Q: What does HSE06 give for Sc4V3FeO12 (P-1) (remark: doubtful: it includes the strain energy of another functional's geometry)?
A: The enthalpy of mixing ΔH_mix from the Pnma end members ScVO3 and ScFeO3 is 2.082 meV/atom.

Task: estimate the r2SCAN+rVV10 result for a neutral Ni-on-In antisite defect in cubic Ni-Au-In compound Ni4AuIn (F-43m) (24-atom simulation cell, with respect to the elemental phases) (remark: not the ground state; doubtful).
Answer: defect formation energy 1.24 eV

Q: What does r2SCAN+rVV10 give for PbFAt (P4/nmm)?
A: The average volume per atom is 27.9 A^3/atom.

Task: estimate the HSE06 result for orthorhombic Hf-Bi compound HfBi3 (Cmcm).
Answer: calculated bandgap 0.00 eV

Task: estimate the PBEsol result for trigonal Ti6NO2 (P-31m).
Answer: average volume per atom 11.8 A^3/atom

Task: estimate the PBEsol result for the monoclinic La-Pt-Au compound La8PtAu2(110) surface (C2/m) (15.0 Å thick film).
Answer: work function Φ 2.86 eV

Task: estimate the rVV10 result for NiSe (R-3m).
Answer: average DOS within approximately ±0.4 eV of the Fermi level 0.850 states/eV per atom

Task: estimate the optPBE-vdW result for the (101) surface of tetragonal hafnium antimonide (HfSb2) (I4/mcm) (4.5 Å thick film) (remark: doubtful: it includes the strain energy of another functional's geometry).
Answer: surface energy γ 0.96 J m⁻²

Task: estimate the PET-OMAD-S (machine-learned potential) result for SrYAuS3 (P21/m).
Answer: formation energy from the elements -1.62 eV per atom

Task: estimate the r²SCAN result for monoclinic Al24GeP15As4Sb4 (Cm).
Answer: calculated largest energy gap near the Fermi level 0.889 eV and calculated ε(lowest unoccupied) − ε(highest occupied) 0.000 eV

Task: estimate the HSE06 result for the (11-20) surface of hexagonal tantalum ruthenium germanide (TaRuGe) (P-6m2) (4.3 Å thick film) (remark: doubtful).
Answer: work function Φ 4.58 eV

Task: estimate the PBEsol result for orthorhombic Y-Ga-Al compound Y2Ga3Al3 (Pmmm).
Answer: average DOS within approximately ±0.4 eV of the Fermi level 0.344 states/eV per atom